DFT results

r²SCAN+U run on double perovskite Ba2MnWO6 (space group Fm-3m, No. 225) finished: shear elastic modulus = 68 GPa, elastic modulus (E) = 175 GPa
r²SCAN+rVV10 run on La4Pt3Te (space group P63/mmc, No. 194) finished: calculated band gap = 0.00 eV
r2SCAN meta-GGA run on Hf2ZrP (space group P42/n, No. 86) finished: shear elastic modulus = 77 GPa, elastic modulus (E) = 196 GPa
r2SCAN meta-GGA run on Ta8Sn (space group R-3, No. 148), (10-11) surface finished: surface formation energy = 2.29 J m⁻²
r2SCAN meta-GGA run on zinc-blende Sn0.5Ge0.5 finished: crystallographic density D_x = 5.52 g/cc, E_hull (compound itself excluded from the hull) = 30 meV atom⁻¹, E_coh per atom = 3.54 eV per atom, N(E_F) = 0.00 per eV per atom
DD-RSH-CAM run on MgH2 (space group Pbca, No. 61) finished: calculated band gap = 3.87 eV
HSE06 hybrid DFT run on tetradymite-type Bi2Te2Se (space group R-3m) finished: isolated monolayer bandgap (HSE06) = 1.38 eV
the study of a defect (r²SCAN, against HSE06's band edges) run on rhombohedral BiAlO3, Ga substituting for Bi finished: defect formation energy at mid-gap under the most favorable growth conditions = 2.39 eV
r2SCAN meta-GGA run on TlSrVO4 (space group P212121, No. 19) finished: crystallographic density D_x = 6.08 g/cc, E_hull (compound itself excluded from the hull) = -10 meV atom⁻¹, E_coh per atom = 5.43 eV per atom
r2SCAN meta-GGA run on Co2Pd3 (space group R-3m, No. 166) finished: crystallographic density D_x = 10.76 g/cc, E_hull (compound itself excluded from the hull) = 74 meV atom⁻¹, E_coh per atom = 4.30 eV per atom, N(E_F) = 0.97 per eV per atom
r2SCAN meta-GGA run on La3Al (space group Pm-3m, No. 221) finished: magnetic moment = 0.00 μB/atom
GW (G0W0 from r²SCAN) run on Cd3BeS4 (space group I-42m, No. 121), start: r²SCAN finished: calculated band gap = 3.17 eV
HSE06 hybrid DFT run on Tl2SiS3 (space group P-1, No. 2) finished: calculated band gap = 2.64 eV [lab value: band gap 2.6 eV]
r²SCAN+U run on VMoO2 (space group Pc, No. 7) finished: formation enthalpy = -1.73 eV per atom
r²SCAN+rVV10 run on Sr3Cu4Ge4 (space group Immm) finished: crystallographic density D_x = 5.93 g/cc, E_coh per atom = 3.95 eV per atom, N(E_F) = 0.402 per eV per atom
r2SCAN meta-GGA run on ordered HgTe0.8S0.2 (space group R3m, No. 160), (11-20) surface finished: surface formation energy = 0.12 J m⁻²
the study of doping limits (r²SCAN+rVV10, against HSE06's band edges) run on SrLa2Te4 (space group I-42d, No. 122) finished: n-type dopability limit below the conduction-band minimum (CBM) = -0.091 eV, p-type pinning level E_pin − E_VBM = 0.97 eV
r2SCAN meta-GGA run on InAlGeS (space group I212121, No. 24) finished: formation enthalpy = -0.43 eV per atom
r2SCAN meta-GGA run on SrIrIn2 (space group Cmcm), (041) surface finished: surface formation energy = 0.88 J m⁻²
r²SCAN+rVV10 run on Al2Te5 (space group C2/m, No. 12) finished: shear elastic modulus = 13 GPa, elastic modulus (E) = 33 GPa
r²SCAN+U run on orthorhombic CaVO3 finished: compression modulus = 186 GPa
BEEF-vdW, on RPBE's structures run on Sc5Rh4Si10 (space group P4/mbm), (110) surface finished: energy of adsorption E_ad of hydrogen at the BEEF-vdW level = -0.35 eV, BEEF-vdW adsorption energy of CO = -1.37 eV, difference in adsorption energies (H minus CO) at the BEEF-vdW level = 1.02 eV
r2SCAN meta-GGA run on DyFeSi (space group P4/nmm, No. 129) finished: crystallographic density D_x = 7.58 g/cc, E_hull (compound itself excluded from the hull) = 49 meV atom⁻¹, N(E_F) = 0.84 per eV per atom
r2SCAN meta-GGA run on Zn3BeS4 (space group R3m) (remark: no self-trapped carrier was found) finished: energy gain upon hole self-trapping = 0.00 eV
r2SCAN meta-GGA run on CdZn2Se3 (space group Cc, No. 9) finished: electronic part of the relative permittivity at the r²SCAN level = 6.47
r2SCAN meta-GGA run on Ti5Si4 (space group P41212, No. 92), (210) surface finished: surface formation energy = 2.13 J m⁻²
r2SCAN meta-GGA run on YRhCd2 (space group Cmcm, No. 63), (010) surface finished: molecular N2 adsorption energy (DFT, r2SCAN) = -0.40 eV
r2SCAN meta-GGA run on Mg2Rh3Ga (space group Cmmm) finished: crystallographic density D_x = 8.32 g/cc, E_hull (compound itself excluded from the hull) = 6 meV atom⁻¹, E_coh per atom = 4.41 eV per atom, N(E_F) = 0.34 per eV per atom
r2SCAN meta-GGA run on Fe4CoSiB2 (space group I4/mcm, No. 140), (103) surface finished: surface formation energy = 2.35 J m⁻²
r2SCAN meta-GGA run on 2H-LiTaS2, neutral vacant S site finished: vacancy-induced change in total magnetic moment = 0.00 μ_B
r²SCAN, against HSE06's band edges run on MgB7 (space group Imma, No. 74), Cr substituting for B finished: donor ionisation energy (E_C − E_D) = 0.51 eV, E_A − E_V = 2.10 eV, deepest defect level measured from the nearest band edge = 0.86 eV, photon energy ħω_max at the maximum of the defect emission band = 0.97 eV, classical capture barrier height in the configuration coordinate diagram = 0.71 eV
r2SCAN meta-GGA run on rock-salt PaC finished: formation enthalpy = -0.57 eV per atom